DFT results

Crystal; Space group; Method; Result
monoclinic AuRhCl4; C2/c; r2SCAN+rVV10; "Au–Cl nearest-neighbor distance 2.27 Å; Rh–Cl nearest-neighbor distance 2.34 Å"
monoclinic Mn2SiF8; C2/m; r2SCAN+U; "Si–F nearest-neighbor distance 1.66 Å; Mn–F nearest-neighbor distance 2.08 Å"
tetragonal SrPbF4; P4/mmm; DFT-r2SCAN; "Sr–F nearest-neighbor distance 2.52 Å; Pb–F nearest-neighbor distance 2.56 Å"
orthorhombic ErZn2; Imma; DFT-r2SCAN; "smallest zinc–zinc separation d_min 2.53 Å; Er–Zn nearest-neighbor distance 3.00 Å"
rhombohedral Fe2CuAl2; R-3m; DFT-r2SCAN; "smallest iron–iron separation d_min 2.46 Å; Cu–Al nearest-neighbor distance 2.50 Å"
monoclinic La3Ga4Ge4; P2/m; DFT-r2SCAN; "Ga–Ge nearest-neighbor distance 2.45 Å; smallest gallium–gallium separation d_min 2.52 Å; La–Ga nearest-neighbor distance 3.06 Å; La–Ge nearest-neighbor distance 3.13 Å"
La3Mg7Ag4; C2/m; DFT-r2SCAN; "Mg–Ag nearest-neighbor distance 2.73 Å; La–Ag nearest-neighbor distance 3.22 Å"
VCrRh; P4/nmm; DFT-r2SCAN; "V–Rh nearest-neighbor distance 2.49 Å; smallest chromium–chromium separation d_min 2.52 Å"
monoclinic SrYb(CN2)Cl2; Cm; DFT-r2SCAN; "C–N nearest-neighbor distance 1.23 Å; Yb–N nearest-neighbor distance 2.47 Å; Sr–N nearest-neighbor distance 2.58 Å; Yb–Cl nearest-neighbor distance 2.88 Å"
trigonal NaCaAcBr6; P-31c; r2SCAN+rVV10; "Ca–Br nearest-neighbor distance 2.88 Å; Na–Br nearest-neighbor distance 3.00 Å; Ac–Br nearest-neighbor distance 3.04 Å"
monoclinic RbNaBi2O4; C2; DFT-r2SCAN; "Bi–O nearest-neighbor distance 2.08 Å; Na–O nearest-neighbor distance 2.39 Å; Rb–O nearest-neighbor distance 2.71 Å"
orthorhombic CsSrGaSe3; Cmcm; r2SCAN+rVV10; "Ga–Se nearest-neighbor distance 2.36 Å; Sr–Se nearest-neighbor distance 3.05 Å; Cs–Se nearest-neighbor distance 3.66 Å"